We ran r2SCAN meta-GGA on the NbO4Si(110) surface (I41/amd) and found that its surface energy per unit area is 1.12 J/m2.